Computed values

| compound | symmetry | case | theory | lattice constant a [Å] | lattice constant b [Å] | lattice constant c [Å] | density [g/cm³] | mean distance to the nearest neighbour [Å] | shortest distance from O to its first shell of neighbours [Å] | experimental value |
|---|---|---|---|---|---|---|---|---|---|---|
| orthorhombic copper gallium oxide | Cmc21, orthorhombic | -0.75% biaxial strain parallel to (001) | rev-vdW-DF2 | 3.201 | 5.545 | 10.87 | 5.689 | 1.905 | 1.829 | unstrained CuGaO2 (R-3m): density = 6.034 g/cm³ (X-ray) |